Simulation summary

Ge1 In4 S10 Si1 (No. 1) by DFT-HSE06 -> volume per atom 29 Å³ per atom
Ru4 Si3 V1 (No. 123) by DFT-PBEsol -> unit cell dimension a 4.127 Å, c-axis lattice parameter 5.868 Å, calculated density 8.962 g/cm^3, ⟨dNN⟩ 2.522 Å, mean bond length at the Ru site for 14-fold coordination 2.700 Å
PdTl2F6 (P-3m1) by DFT-HSE06 -> computed minimum direct band gap 3.752 eV
Ge3 Mo5 Si3 Ti5 (No. 8), neutral missing Si atom (v_Si) (next to 1 Ge, 5 Mo and 3 Ti), 32-atom supercell by DFT-r2SCAN -> DOS within ~0.4 eV of EF 0.527 states/eV per atom